Simulation summary

β-Si3N4(0001) surface with 6.0 NH2 groups and 6.0 NH groups per nm², etch step (*N)SiF3 + SF4(g) → *N(SF3) + SiF4(g) (SF4 breaking the last Si-N back bond; once the site has reacted with 2 HF; the site also has a dative bond), 1.50 nm² supercell
functional: r²SCAN+rVV10
remark: other bonds change too; the reference surface relaxed to a lower form
r(N–S) (newly formed bond, product): 1.68 Å